DFT results

breaking of the Ge-Si bond in a cluster model of SiGe, Ge(SiH3)(OH)2-SiH3, on reaction with NH2O⁻ in the aqueous phase, 3 further explicit waters, etchant at 1 mol/L, associative path / ωB97M-V/C-PCM//B3LYP-D4 (remark: this method missed its lab check) / Gibbs energy of the product complex relative to the separated reactants (25 °C): -27.0 kJ/mol